DFT results

Mg3NAs in Pnma, no. 62 by PW91 (remark: doubtful: it includes the strain energy of another functional's geometry) → formation energy from the elements -0.85 eV atom⁻¹
Mn2Co3Ni3 in P-4m2, no. 115 by RPBE (remark: doubtful: it includes the strain energy of another functional's geometry) → formation energy from the elements 0.01 eV atom⁻¹
Ag6InSn in P4/mmm by DFT-PBEsol → formation energy from the elements -0.03 eV atom⁻¹
Cs2Ag2Br5I in Fmm2, no. 42 by PET-OMat-S (machine-learned potential) → formation energy from the elements -1.03 eV atom⁻¹
InBBi2 in R3m, no. 160 by DFT-r2SCAN → formation energy from the elements 0.56 eV atom⁻¹
Sr2HfSnO6 in I4/m by DFT-r2SCAN (remark: doubtful: it includes the strain energy of another functional's geometry) → formation energy from the elements -3.15 eV atom⁻¹
In2B4N3Sb3 in P3m1, no. 156 by r2SCAN+rVV10 → formation energy from the elements 0.38 eV atom⁻¹
Sn5Si7 in P3m1, no. 156 by optB88-vdW (remark: doubtful: it includes the strain energy of another functional's geometry) → formation energy from the elements 0.19 eV atom⁻¹
RuWO5 in Amm2, no. 38 by DFT-PBEsol → formation energy from the elements -1.65 eV atom⁻¹
Hf2NbTiO8 in I-42m, no. 121 by MACE-MPA-0+D3(BJ) (machine-learned potential) → formation energy from the elements -3.32 eV atom⁻¹
LuNiSn4 in Cmmm, no. 65 by DFT-PBE → formation energy from the elements -0.29 eV atom⁻¹
Cd2STe in Cm by PET-OMat-S (machine-learned potential) → formation energy from the elements -0.52 eV atom⁻¹
NaBiPb2O6 in P4mm, no. 99 by DFT-r2SCAN → formation energy from the elements -1.12 eV atom⁻¹
Ba2ZrTiSe6 in Pmm2 by DFT-PBE → formation energy from the elements -1.50 eV atom⁻¹
LiAuS2 in P1, no. 1 by DFT-PBEsol (remark: doubtful: it includes the strain energy of another functional's geometry) → formation energy from the elements -0.41 eV atom⁻¹
Mg5Se2Te3 in Cm, no. 8 by SevenNet-0 (machine-learned potential) → formation energy from the elements -1.03 eV atom⁻¹
ZrTi3Si4 in Cc, no. 9 by PET-MAD-S 1.6 (machine-learned potential) → formation energy from the elements -0.82 eV atom⁻¹
PtPdNi2Si4 in Pm, no. 6 by BLYP → formation energy from the elements -0.33 eV atom⁻¹
Rb2KNiF6 in P-1, no. 2 by PBE+U → formation energy from the elements -2.66 eV atom⁻¹
SrGaAl2Si in P-3m1, no. 164 by PBEsol+D3(BJ) → formation energy from the elements -0.22 eV atom⁻¹
TaNb2N3 in R32, no. 155 by DFT-PBEsol → formation energy from the elements -1.36 eV atom⁻¹
Li2HfWO6 in R3, no. 146 by DFT-r2SCAN (remark: doubtful: it includes the strain energy of another functional's geometry) → formation energy from the elements -2.82 eV atom⁻¹
CdFeC2O6 in R-3, no. 148 by DFT-PBEsol → formation energy from the elements -1.30 eV atom⁻¹
BaSrZr2O6 in P4/mmm by DFT-r2SCAN (remark: doubtful: it includes the strain energy of another functional's geometry) → formation energy from the elements -3.61 eV atom⁻¹